Computed values

| formula | space group | case | theory | remark | result |
|---|---|---|---|---|---|
| 4H-SiC | - | Cl-vacancy pair (Cl_{C}–V_{C}), both defect sites at hexagonal (h) C positions, net magnetization 0 μB in charge state +1 and 1 μB in charge state 0 | r2SCAN meta-GGA | the carrier changes its orbital on the way; from an extrapolated curve; such barriers missed their lab check, and real ones can be far lower | height of the crossing point above the initial-state minimum in the configuration coordinate diagram, electron capture at q = +1 0.00 eV |
| beta-Ga₂O₃ | C2/m | Te-for-O substitution (Te_{O}), oxygen site having 3 gallium neighbours, mean distance 1.91 Å, excess of spin-up over spin-down worth 0 μB at charge +4 and 1 μB at charge +3 | HISS | the same atoms are lower as another defect; a lower electronic state was found; one charge is never the lowest (negative U); one vibration describes it poorly; an unsure charge correction; the host also self-traps holes; such barriers missed their lab check, and real ones can be far lower | classical hole capture barrier at charge +3 from the configuration coordinate diagram 0.14 eV |
| monoclinic HfO₂ | P2₁/c | Sr-for-Hf substitution (Sr_{Hf}), N↑ − N↓ equivalent to 0 μB at q = 0 and 1 μB at q = -1, higher-lying local minimum at q = 0 | HSE06 hybrid DFT | one charge is never the lowest (negative U); from an extrapolated curve; such barriers missed their lab check, and real ones can be far lower | height of the crossing point above the initial-state minimum in the configuration coordinate diagram, electron capture at q = 0 0.01 eV; electron capture barrier from Marcus theory (initial charge state 0) 0.06 eV |
| beta-Si3N4 | P63/m | vacancy of N next to a vacancy of Si, on the N site with 3 Si neighbours at a mean 1.73 Å, net spin 0 μB at charge -1 and 1 μB at charge -2, in a metastable form at charge -1 | DD-r²SCAN | a lower electronic state was found; one charge is never the lowest (negative U); such barriers missed their lab check, and real ones can be far lower | classical hole capture barrier at charge -2 from the configuration coordinate diagram 0.13 eV; non-radiative hole-capture barrier by Marcus theory, starting from charge state -2 0.07 eV |
| diamond cubic Si | Fd-3m | Mg on Si's site, net spin 1 μB at charge -1 and 0 μB at charge -2 | HSE06 hybrid DFT | such barriers missed their lab check, and real ones can be far lower | height of the crossing point above the initial-state minimum in the configuration coordinate diagram, electron capture at q = -1 0.06 eV; electron capture barrier from Marcus theory (initial charge state -1) 0.06 eV; non-radiative hole-capture barrier by Marcus theory, starting from charge state -2 0.63 eV |
| α-Al₂O₃ | R3̄c | Os-for-Al substitution (Os_{Al}), μ_tot(q = -2) = 1 μB, μ_tot(q = -3) = 0 μB | DD-r²SCAN | one charge is never the lowest (negative U); a lower electronic state was found; the carrier changes its orbital on the way; one vibration describes it poorly; such barriers missed their lab check, and real ones can be far lower | height of the crossing point above the initial-state minimum in the configuration coordinate diagram, electron capture at q = -2 0.57 eV; electron capture barrier from Marcus theory (initial charge state -2) 0.15 eV; non-radiative hole-capture barrier by Marcus theory, starting from charge state -3 2.40 eV |
| α-quartz SiO2 | P3221 | vacancy of Si, net spin 1 μB at charge -1 and 0 μB at charge -2, in a metastable form at charge -1 | r2SCAN meta-GGA | one charge is never the lowest (negative U); such barriers missed their lab check, and real ones can be far lower | height of the crossing point above the initial-state minimum in the configuration coordinate diagram, electron capture at q = -1 1.04 eV; electron capture barrier from Marcus theory (initial charge state -1) 1.29 eV; non-radiative hole-capture barrier by Marcus theory, starting from charge state -2 0.69 eV |
| wurtzite GaN | - | Sn-vacancy pair (Sn_{Ga}–V_{Ga}), μ_tot(q = +1) = 3 μB, μ_tot(q = 0) = 2 μB | HSE06 hybrid DFT | the spin is unsure; from an extrapolated curve; such barriers missed their lab check, and real ones can be far lower | height of the crossing point above the initial-state minimum in the configuration coordinate diagram, electron capture at q = +1 2.03 eV; classical hole capture barrier at charge 0 from the configuration coordinate diagram 0.04 eV |